Task: estimate the r2SCAN+rVV10 result for a single Mo adatom on W(110) with Ni in a quarter of its top layer (remark: the added element's arrangement is assumed).
Answer: nearest W neighbor distance in the transition-state geometry of the most favorable hop 2.31 Å, height h at the TS of the most favorable hop, above the top atom of the clean surface 1.86 Å, atoms-in-molecules (AIM) charge at the saddle point of the minimum-barrier hop -0.02 e and absolute Hirshfeld spin moment of the adatom at the saddle point of the easiest hop 0.00 Bohr magnetons